hybrid DFT (HSE06) gives ordered Mg0.5Cd1.5SnO4 (No. 6) an alloy formation enthalpy from the Pbam parent compounds Cd2SnO4 and Mg2SnO4 of 19.56 meV atom⁻¹.